Simulation summary

Calculations on Zn-site Mn in zinc-blende ZnTe with r²SCAN+rVV10 yield a minimum Mn–Te interatomic distance in charge state 0 of 2.70 Å and an off-center displacement of Mn (charge state 0) of 0.03 Å.